Calculated properties

| formula | symmetry | system | method | remark | result | observed |
|---|---|---|---|---|---|---|
| titanium dioxide(B) | - | (100) surface plane, 17.6 Å film | DFT (PBE) | - | electron affinity χ 4.74 eV | TiO2 (phase not stated): electron affinity 4.2 eV (approximate, solar cell photoanode) |
| FeB$_{4}$ (iron tetraboride) | - | (010)-oriented film, about 8 Å thick, with Ga for the outermost B | DFT (PBEsol) | - | computed band-gap energy 0.00 eV | - |
| Tl$_{2}$HF | - | 2D slab | HSE03 | doubtful | ionization potential 5.03 eV | - |
| Mg$_{2}$CdO$_{3}$ | #12 | P$_{O}$ (next to 2 Cd and 4 Mg), 8.33% P | DFT (PBEsol) | - | a-axis length 16.82 angstrom; b-axis lattice constant 3.033 angstrom; cell parameter along the c axis 6.020 angstrom; avg. dopant–NN distance (6 neighbors) 2.553 angstrom; volume change per atom 18.54 % | - |